First-principles data

bare RuAl (110) substrate, Si atom (bonded to O and 3 C) of intact adsorbed SiMe3(OMe), adsorbed at a surface density of 1.00 × 10¹⁴ per cm² by r²SCAN+rVV10 (remark: at best metastable, as a reacted form is lower) -> d_Si-O 1.70 Å, shortest Si–C bond length 1.86 Å, max. Si-C bond distance 1.87 Å, vertical offset Δz from the highest non-H atom of the pre-adsorption surface 3.6 Å
pristine molybdenum (110) substrate, Si atom (bonded to O and 3 C) of intact adsorbed SiMe3(OEt), adsorbed at a surface density of 0.89 × 10¹⁴ per cm² by r²SCAN+rVV10 -> d_Si-O 1.71 Å, shortest Si–C bond length 1.86 Å, max. Si-C bond distance 1.87 Å, vertical offset Δz from the highest non-H atom of the pre-adsorption surface 3.5 Å
hydroxylated monoclinic HfO2(-111), with 2.3 terminal OH and 2.3 bridging OH per nm², Si atom (bonded to O and 3 C) of intact adsorbed SiMe3(OEt), coverage 0.76 per nm² by r²SCAN+rVV10 -> d_Si-O 1.73 Å, shortest Si–C bond length 1.86 Å, max. Si-C bond distance 1.87 Å, vertical offset Δz from the highest non-H atom of the pre-adsorption surface 1.9 Å
bare TiN(100), Si atom (bonded to O and 3 C) of intact adsorbed SiMe3(OMe), coverage 0.86 per nm² by r²SCAN+rVV10 -> d_Si-O 1.69 Å, shortest Si–C bond length 1.86 Å, max. Si-C bond distance 1.87 Å, vertical offset Δz from the highest non-H atom of the pre-adsorption surface 3.3 Å
α-cristobalite SiO$_2$(101) slab terminated by 2.4 Me3SiO and 2.4 OH groups per nm² of surface, surface Si atom (bonded to O and 2 C, and to N of the adsorbate; 1.2 Å below the adsorbate-free surface's top heavy atom) beside reacted Sn(NMe2)4 (split into C4H12N2Sn (with no bond to the surface), C2H6N (on Si) and C3H9N (with CH3 from the slab, with no bond to the surface)), adsorbed at a surface density of 0.61 × 10¹⁴ per cm² by r²SCAN+rVV10 (remark: one of several forms of this termination; other products may be lower) -> d_Si-O 1.66 Å, d_Si-C 1.85 Å, Si(surface)-N(adsorbate) bond distance 1.73 Å